Relaxed structures from a DFT study of the recoil ejection of Br from the surface of initially bare Cu(110), then modified (added Br: 8.4 per nm²)

They can include metastable forms, forms that only their symmetry keeps from distorting, and reference structures, such as a clean host or a free molecule. Many lattices were held, and may come from another functional. Learned potentials proposed many of the starting structures, and made any amorphous part.

A slab (6 Br and 64 Cu atoms), relaxed in r2SCAN with the first 24 atoms held:
70
Lattice="10.07 0 0 0 7.1206 0 0 0 24.5" pbc="T T F"
Cu 1.259 1.78 2
Cu 3.776 1.78 2
Cu 6.294 1.78 2
Cu 8.811 1.78 2
Cu 1.259 5.34 2
Cu 3.776 5.34 2
Cu 6.294 5.34 2
Cu 8.811 5.34 2
Cu 0 0 3.259
Cu 2.518 0 3.259
Cu 5.035 0 3.259
Cu 7.552 0 3.259
Cu 0 3.56 3.259
Cu 2.518 3.56 3.259
Cu 5.035 3.56 3.259
Cu 7.552 3.56 3.259
Cu 1.259 1.78 4.518
Cu 3.776 1.78 4.518
Cu 6.294 1.78 4.518
Cu 8.811 1.78 4.518
Cu 1.259 5.34 4.518
Cu 3.776 5.34 4.518
Cu 6.294 5.34 4.518
Cu 8.811 5.34 4.518
Cu 2.517 0 5.802
Cu 5.035 0.001 5.805
Cu 7.552 0 5.803
Cu 0 3.561 5.805
Cu 2.517 3.56 5.802
Cu 5.035 3.56 5.805
Cu 7.552 3.56 5.803
Cu 0 7.12 5.805
Cu 1.259 1.78 7.077
Cu 3.778 1.78 7.073
Cu 6.292 1.78 7.074
Cu 8.81 1.78 7.075
Cu 1.257 5.34 7.074
Cu 3.775 5.34 7.074
Cu 6.294 5.34 7.077
Cu 8.813 5.34 7.073
Cu 0 0.013 8.37
Cu 2.517 0.002 8.359
Cu 0 3.548 8.37
Cu 2.517 3.558 8.359
Cu 5.035 3.573 8.37
Cu 7.553 3.562 8.36
Cu 5.035 7.108 8.37
Cu 7.553 7.118 8.359
Cu 1.258 1.78 9.634
Cu 3.786 1.78 9.587
Cu 6.286 1.78 9.579
Cu 8.811 1.78 9.626
Cu 1.251 5.341 9.58
Cu 3.777 5.34 9.625
Cu 6.293 5.34 9.634
Cu 8.821 5.34 9.588
Cu 5.034 0.014 10.916
Cu 7.558 0.004 10.882
Cu 5.034 3.545 10.916
Cu -0.001 3.575 10.916
Cu 2.523 3.564 10.88
Cu 7.558 3.556 10.882
Cu -0.001 7.106 10.916
Cu 2.523 7.117 10.88
Br 1.573 1.781 12.373
Br 8.312 1.78 12.425
Br 3.278 5.34 12.424
Br 6.609 5.339 12.373
Br 4.94 1.78 12.582
Br 9.978 5.341 12.581
